[r2SCAN+rVV10] CuGaTe2 (110) (I-42d)/AlSb (110) (F-43m): interfacial separation energy per unit area = 1.21 J/m², minimum atom–atom separation across the interface = 2.53 Å, interfacial dipole shift = 0.02 eV
[a dielectric-dependent hybrid with spin–orbit coupling] β-Al0.5In0.25Ga1.25O3/β-Ga2O3 heterojunction, (010) orientation, at the in-plane lattice constant of β-Al0.75Ga1.25O3 (remark: this method failed a lab check: barrier for holes): valence-band edge of β-Al0.5In0.25Ga1.25O3 above that of β-Ga2O3 = 0.167 eV